First-principles data

r²SCAN+rVV10 predicts that Ag2PbAl2Sn3S8 (space group P21) has a G-modulus of 18 GPa and an E of 46 GPa. DFT-r2SCAN gives AcRh2Si2 (space group I4/mmm) a net magnetization of 0.0 μB per atom.